DFT results

trigonal Sn₄Ni₃Pt₂ in P3m1, neutral Sn antisite on the Pt site (8-fold site), 36-atom cell by r²SCAN → DOS near EF (about ±0.4 eV) 0.436 states/eV per atom
tetragonal ZnCdGe₂As₄ in I4̄ by r²SCAN → formation energy per atom -0.2 eV atom⁻¹
monoclinic Sn₂Ni₂Sr₂N(010) slab in C2/m, 8.3 Å film by r²SCAN → DOS near EF (about ±0.2 eV) 0.666 states/eV per atom
triclinic Ni₂Co₇Fe in P1̄, Au incorporated on the Co sublattice (next to 9 Co, 1 Fe and 2 Ni), 1 in 21 by PBEsol → energy of substitution 0.7 eV
trigonal AlIn₇As₃Sb₅ in P3m1, neutral interstitial Sb, 48-atom cell, from the pure elements by PBEsol → formation energy 1.9 eV
tetragonal CuIr₄Y₂P₃ in P4̄m2, neutral missing Cu atom, 40-atom cell, from the pure elements by PBEsol → formation energy -0.4 eV
orthorhombic WNb in Amm2 by PBEsol (remark: doubtful) → DOS near EF (about ±0.2 eV) 0.677 states/eV per atom
orthorhombic MoSeTe in Imm2, 2D form, 1 layer by HISS → ionization potential (IP) 5.5 eV
Y3PTe2 in P-3m1, (10-10) surface, 7.1 Å film by AM05 (remark: doubtful: it includes the strain energy of another functional's geometry) → surface energy per unit area 1.2 J/m²
monoclinic SnCuAuAg in P2₁/m by PET-OMAD-S (machine-learned potential) → V/N 17 Å3/atom
Al2S3 in R-3, neutral Li interstitial, 70-atom cell by HSE06 → calculated largest Eg near the Fermi energy 3.062 eV, calculated energy separation between the highest filled and lowest empty states 0.000 eV [experiment: undoped Al2S3 (α, P61): band gap = 4.1 eV (300 K)]
tetragonal Ga₁₀PdSr₂(101) slab in I4/mmm, 4.3 Å film by PBEsol → DOS near EF (about ±0.2 eV) 0.553 states/eV per atom